{"compound": "low-cristobalite SiO₂ (101) facet terminated by single silanols at 4.9/nm²", "system": "Sb atom (in C6H18ClGaSbSi2; bonded to Ga and 2 Si) of the adsorbed product of the step O-GaCl2* + Sb(SiMe3)3 → O-GaCl(Sb(SiMe3)2)* + SiMe3Cl (earlier: GaCl3 monomer binds at O-H and loses Cl as HCl), adsorbed at a surface density of 0.61 × 10¹⁴ per cm²", "method": "r2SCAN ΔSCF on r2SCAN+rVV10 geometries", "remark": "its lab check passed, but had no case like this; its calibration, in a metal, may not carry over; the product may have lower forms; less sure, as electrons probably drifted into a level that the hole pulls down", "binding energy E_b of the antimony 3d5/2 level with respect to the vacuum level of the surface without adsorbates (calibrated to one measured line) [eV]": 533.36}